Computed values

formula	case	theory	remark	core-level Sc 2p binding-energy shift (relative to the same site in the perfect crystal) [eV]	core-level Sc 2p binding-energy shift (relative to the mean over Sc's sites in the perfect crystal) [eV]
cubic Sc₂O₃	H interstitial (Hᵢ), charge +1, atom: Sc with 6 O at 2.06 to 2.20 Å and 1 H at 2.15 Å, 2.1 Å from the defect	HSE06 ΔSCF on r2SCAN geometries	such values missed their lab check, which had only other elements	0.28	0.25